DFT results

Formula  Space group  Case  Method  Remark  Result
wurtzite gallium nitride  P63mc, hexagonal  iridium incorporated on the gallium sublattice (Ir(Ga)), total magnetic moment 0 μB for q = +2 and 1 μB for q = +1  DD-r2SCAN  such values missed their lab check  emission bandwidth at 0 K for electron capture by a center of charge +2 0.42 eV; PL FWHM (0 K, hole capture, initial charge +1) 0.42 eV
(NH2 + H)/AlN(10-10) at full coverage (one NH2 atop each surface Al, one H atop each surface N)  -  band of the bend of NH bonded to three Al (the 3rd highest in wavenumber of 4 such; one mode per cell) at the reacting site after the step N-H* + SiMe3(NMe2) → N-SiMe3* + HNMe2, cell covering 0.9 square nanometres  DFT (PBEsol)  the product may have lower forms  harmonic vibrational frequency 922 cm-1
parallel-plate capacitor of wurtzite-type Al0.67Sc0.33N(0001) with both Al(111) plates grounded  -  8 cation planes thick, ordered alloy with zigzag chains of the rarer cation, fcc Al strained to fit the film, abrupt single-domain model, with 1/3 N removed and 1/3 O added for each outermost cation at its top interface, polarized toward the top interface, at the interface that the polarization points away from  r2SCAN+rVV10  not checked against measurements; an electrode reconstructed  film–electrode spacing, measured from the outermost cations to the first electrode plane 2.58 Å; rumpling of the electrode's first atomic plane 0.88 Å; areal Bader charge density of the nearer half of the electrode 5.47 e/nm²; mean Bader charge on the outermost nitrogen atoms of the film -2.28 e; Δz_max of the film's N beyond its outermost cations 0.56 Å
the fcc Cu(111) / 4 atomic planes of bcc Ta(110) / hcp Ru(0001) junction  -  listed from the bottom up, matched at 25:18:22 surface cells, strained by up to 1.4%, each crystal's close-packed rows turned from the last one's by 10° then 5°  LAK + Landauer transport  the same calculation in r2SCAN missed its lab check on sharp joins of pure metals; an idealized interface  resistance–area product (RA) 2.05 fΩ m²; mean probability of electron backscattering into the lower Cu for incidence from that side 67.8 %; electron reflection coefficient R (mean), top Ru side incidence 78.9 %; specific Landauer conductance (per unit area) 0.3583 ×10¹⁵ S/m²
CH4* → CH3* + H* on the Si-terminated (10-11) surface of hexagonal MoSi2  -  -  optB88-vdW//rev-vdW-DF2  the same calculation in rev-vdW-DF2 missed its lab check  activation energy (Ea) relative to the adsorbed reactant state 1.54 eV; ETS − E(gas-phase reactant) 1.34 eV
Zn at the [1-10] Σ11 (332) symmetric tilt grain boundary in bcc Mo  -  1 solute atom per 0.93 nm²  RPBE  the same calculation in r2SCAN missed its lab check  segregation energy at the preferred site with respect to the substitutional position in bulk Mo (negative = exothermic) -0.48 eV
*CH3Br → *CH3 + *Br on C54-TiSi2(111) (Si-terminated)  -  -  RPBE//rev-vdW-DF2  -  ETS − E(gas-phase reactant) 0.95 eV
undercoordinated Si atom with three C neighbours near the interface of 4H-SiC/SiO2 on the polar faces of the 4H-SiC  -  0.8 Å into the 4H-SiC from interface 1, the Si face, (0001), of 4H-SiC against SiO2, total charge 0, reaction: Si• + NH3 → Si-NH2 + H  RPBE  one path at one site in one model; an end point may not be fully relaxed; more than one step, with one saddle converged; not checked against measurements  backward barrier 0.28 eV
slab model of the orthorhombic Pca21 Hf0.5Zr0.5O2 (001) surface (free-standing, 8 cation layers)  -  polarized along c, alternating planes of hafnium and zirconium, F⁻ attached to the positive face and fluorine substituted for oxygen on the negative face, 1 of each per 26 Å²  HSE06 on r2SCAN+rVV10 geometries  not checked against measurements; the k-mesh can miss a band edge  electron affinity (EA) based on the bulk conduction band edge, on the face with positive polarisation charge 1.85 eV; electron affinity of the P− face measured from the bulk EC 2.53 eV
rutile TiO2 with 2 Ga for Ti and 1 O vacancy in 8 formula units  -  lowest arrangement found, (110) film clamped to the lattice of IrO2, space group P1, the ideal rutile cell's axes a ≤ b  DFT-LDA  the same calculation in PBEsol on the r2SCAN+rVV10 structure missed its lab check; for one orientation of the dopants  high-frequency dielectric constant along a 6.10; high-frequency dielectric constant along b 6.33; ε∞ along c 7.01
magnesium aluminate spinel  Fd-3m, cubic  rhenium incorporated on the magnesium sublattice (Re(Mg))  DD-RSH-CAM  this charge state isn't settled  Re–O nearest-neighbour bond length for charge +5 1.70 Å; rhenium displacement from the lattice site in the +5 charge state 0.41 Å; Re–O nearest-neighbour bond length for charge +4 1.71 Å; rhenium displacement from the lattice site in the +4 charge state 0.41 Å; Re–O nearest-neighbour bond length for charge +3 1.82 Å; rhenium displacement from the lattice site in the +3 charge state 0.00 Å
Cu (copper)  Fm-3m, cubic  brittle cleavage along a (111) sheet of Zn solutes occupying Cu lattice sites, Zn coverage 4.52 atoms nm⁻² or 1 per 4 primitive 1×1 cells of the plane, no net cell charge, cut through a 2.06 Å interlayer gap, Zn embedded in the bulk before separation  r2SCAN meta-GGA  -  Bader charge on Zn 0.27 e; d_min(Zn-Cu) 2.527 Å; out-of-plane expansion at the sheet 0.06 Å
W  Im-3m  free-standing 1.35 nm thick (110) film, 6 atomic layers, 300 K, current along [001]  r2SCAN meta-GGA  not checked against measurements  ballistic conductance divided by width (Gb/W) 19.1 G₀/nm; Sharvin conductance per unit area 1.10 ×10¹⁵ S/m²; bulk-normalized ballistic conductance per area 1.26; conductivity relative to bulk at the same constant relaxation time 1.11
gas-phase dissociative electron attachment e⁻ + CH3CO → CMe⁻ + O  -  parent molecule: acetyl radical  r2SCAN-D4//ωB97X-D3(BJ)  not checked against measurements  0 K thermochemical limit for the reaction 7.26 eV
amorphous InGaZnO4  -  Zn atom (bonded to 4 O; 3.46 Å from the defect) at an O vacancy holding one H (charge -1; as H on metal; the missing O was bonded to 2 In, 1 Ga and 1 Zn; nearest metals In at 2.1 Å, Ga at 2.1 Å, Zn at 2.2 Å, In at 2.3 Å and Zn at 3.3 Å)  HSE06 on r2SCAN geometries  such values missed their lab check; a learned potential made the glass; it may ionize in a larger cell; metals trap two of the electrons, and in HSE06 such forms are almost never as stable as charge +1  ⁶⁷Zn quadrupole coupling constant (C_Q) 20.3 MHz
ferroelectric lithium tantalate  R3c, rhombohedral  yttrium incorporated on the lithium sublattice (Y(Li))  r2SCAN meta-GGA  -  number of unpaired electrons per defect of charge +2 0.0; number of unpaired electrons per defect of charge +1 1